{"compound": "GaAs", "space_group": "F-43m", "system": "interstitial Be at the Ga core of the 90° Shockley partial, Burgers vector 1/6⟨112⟩, line along ⟨110⟩, glide plane (111), core structure: glide set, with the double-period reconstruction, one defect per 16.0 Å of line", "method": "r2SCAN meta-GGA", "remark": "not checked against measurements", "charge transition level ε(+2/0) in the bulk, relative to the VBM [eV]": 0.55}